First-principles data

amorphous MoO3 with 4.1 OH per nm² (a model of molybdenum's native oxide), carrying the product of O-H* + MoOF4 → O-MoOF3* + HF, reaction MoOF3* + H2 → MoHF3(OH)*, 1.46 nm² cell, gas at 10 Pa
functional: transition-state theory on r2SCAN+rVV10
remark: not checked against measurements; from a constrained structure, not a true saddle; one patch of a glass that a learned potential made; the precursor's own reaction is doubtful; the product can fall back, so it assumes a further step that takes 1 s; with estimated vibrations
log10 of net reaction events per site per second at 150 °C, disregarding competing reactions: -22.3
log10 of net reaction events per site per second at 250 °C, disregarding competing reactions: -20.0
log10 of net reaction events per site per second at 350 °C, disregarding competing reactions: -18.4
log10 of net reaction events per site per second at 450 °C, disregarding competing reactions: -17.3

clean (111) facet of Cu, reaction Ru(PhEt)(Et-chd) → Ru(PhEt)* + Et-chd* (Ru(PhEt)(Et-chd) = (1-ethyl-1,4-cyclohexadiene)(ethylbenzene)ruthenium), 1.48 nm² cell, gas at 10 Pa
functional: transition-state theory on rev-vdW-DF2//r2SCAN+rVV10
remark: this method missed its lab check on sticking probabilities; a higher saddle may lie on the way; its electronic state is in doubt; the path was followed in a higher electronic state; the saddle covers only part of the step; the saddle may be that of another motion
Arrhenius parameter Ea for the rate constant from the adsorbed state at 250 °C: 1.12 eV
log10 of the forward rate constant from the adsorbed state (s⁻¹) at 250 °C: 3.7
log10 of the back-reaction rate constant in s⁻¹ at 250 °C: -2.1
base-10 logarithm of the per-site forward rate in s⁻¹ at 250 °C, assuming no reverse reaction: -1.4

(NH₂ + H)/Si(100)-(2×1) (1 NH₂ and 1 H per dimer, all NH₂ on the same side of the row), RuO4 adsorbed, 1.18 nm² cell
functional: HSE06-D3(BJ)//r2SCAN+rVV10
remark: not checked against measurements; a lower, reacted state exists; an electron probably moves on adsorption; its electronic state is in doubt
energy change on adsorption of the intact molecule (negative if bound): -0.63 eV

alpha-cristobalite SiO₂(101) with 4.9 surface OCH₃ sites/nm², reaction Mo(CO)6 → Mo(CO)5* + CO, 1.63 nm² cell, gas at 10 Pa
functional: transition-state theory on rev-vdW-DF2//r2SCAN+rVV10
remark: this method missed its lab check on sticking probabilities; a lower, reacted state exists
log10 of net reaction events per site per second at 150 °C, disregarding competing reactions: -13.6
log10 of net reaction events per site per second at 250 °C, disregarding competing reactions: -11.1
log10 of net reaction events per site per second at 350 °C, disregarding competing reactions: -9.3
log10 of net reaction events per site per second at 450 °C, disregarding competing reactions: -8.0

native cobalt oxide, modelled as wurtzite CoO(0001) with 5.7 bridging OH/nm², reaction O-H* + Ru(EtCp)2 → O-Ru(EtCp)* + EtCpH (Ru(EtCp)2 = bis(ethylcyclopentadienyl)ruthenium) at a full inhibitor layer of butylphosphonic acid (bound by BuPO3H2 → PC4H10O3* + H*; 2.8 per nm²), 1.40 nm² cell
functional: optB88-vdW//r2SCAN+rVV10
remark: not checked against measurements; other bonds change too; this method nearly closes the oxide's gap
reaction energy to the adsorbed products, relative to the separated reactants: 1.00 eV

W(110) + (2×1)-O(3-fold hollow) at θ = 1/2, reaction RuCp2 → C10H9Ru* + H* (by C-H scission, on the surface's metal atoms; RuCp2 = bis(cyclopentadienyl)ruthenium), 1.13 nm² cell, gas at 10 Pa
functional: transition-state theory on optB88-vdW//r2SCAN+rVV10
remark: r2SCAN+rVV10 missed its lab check on sticking probabilities; assumes that the H is carried off
log10 of net reaction events per site per second at 150 °C, disregarding competing reactions: 0.7
log10 of net reaction events per site per second at 250 °C, disregarding competing reactions: 0.6
log10 of net reaction events per site per second at 350 °C, disregarding competing reactions: 0.5
log10 of net reaction events per site per second at 450 °C, disregarding competing reactions: 0.5

hydroxylated m-HfO₂(-111) (2.3 terminal OH/nm², 2.3 bridging OH/nm²), reaction HfCp(NMe2)3 → Hf(C5H5)(NMe2)2* + NMe2* (HfCp(NMe2)3 = (cyclopentadienyl)tris(dimethylamido)hafnium), 1.31 nm² cell
functional: r2SCAN+rVV10
dTS(Hf–O) of the bond formed in the reaction: 2.22 Å
dTS(N–Hf) of the bond formed in the reaction: 2.22 Å
dTS(Hf–N) of the bond cleaved in the reaction: 3.20 Å
TS imaginary frequency (lower bound): 41 cm⁻¹

bare Mo(110), MoO2Cl2 adsorbed on a full inhibitor layer of hexanethiol (bound by HexSH → C6H13S* + ½ H2; 5.9 per nm²), less one molecule per cell,, 1.54 nm² cell
functional: r2SCAN+rVV10
remark: not checked against measurements; it binds more strongly between the inhibitors; the adsorbed precursor is ionized, so this holds only at about one per cell; the reference layer relaxed to a lower form
energy change on adsorption of the intact molecule (negative if bound): -0.90 eV

β-Si₃N₄(0001) terminated with 6.0 Cl/nm² and 6.0 NH/nm², reaction Cl* + Hf(NMe2)4 → NMe2* + HfCl(NMe2)3 (Hf(NMe2)4 = tetrakis(dimethylamido)hafnium), 1.50 nm² cell
functional: optB88-vdW//r2SCAN+rVV10
remark: r2SCAN+rVV10 missed its lab check on barriers
barrier height measured from the adsorbed state: 2.03 eV
TS energy relative to separated reactants: 1.24 eV

F-terminated TiN(111) (a full F monolayer on the sites of the next N layer), reaction F* + MoO2Cl2 → MoO2FCl2* (bound by one of its O in the place of that F), 0.93 nm² cell, gas at 10 Pa
functional: transition-state theory on rev-vdW-DF2//r2SCAN+rVV10
remark: this method missed its lab check on sticking probabilities; a higher saddle may lie on the way; includes a rearrangement of the surface; other bonds change too; the product can fall back, so it assumes a further step that takes 1 s; the saddle may be that of another motion
log10 of net reaction events per site per second at 150 °C, disregarding competing reactions: -2.3
log10 of net reaction events per site per second at 250 °C, disregarding competing reactions: -4.4
log10 of net reaction events per site per second at 350 °C, disregarding competing reactions: -5.8
log10 of net reaction events per site per second at 450 °C, disregarding competing reactions: -6.7

hydroxylated rutile SnO₂(110) (4.7 terminal and 4.7 bridging OH per nm²), reaction O-H* + MoOCl4 → O-MoCl4(OH)*, 1.29 nm² cell
functional: r2SCAN+rVV10
remark: other bonds change too; sensitive to the slab's thickness; the saddle may be that of another motion
dTS(H–O) of the bond formed in the reaction: 0.97 Å
dTS(Mo–O) of the bond formed in the reaction: 1.77 Å
dTS(O–H) of the bond cleaved in the reaction: 2.82 Å
TS imaginary frequency (lower bound): 229 cm⁻¹

clean (0001) facet of Ru, reaction Hf(NMe2)4 → Hf(NMe2)3* + NMe2* (Hf(NMe2)4 = tetrakis(dimethylamido)hafnium) at a full inhibitor layer of p-toluidine (bound by toluidine → C7H8N* + ½ H2; 1.9 per nm²), 1.57 nm² cell
functional: rev-vdW-DF2//r2SCAN+rVV10
remark: not checked against measurements; the inhibitors move aside, over an unknown barrier
reaction energy to the adsorbed products, relative to the separated reactants: 0.28 eV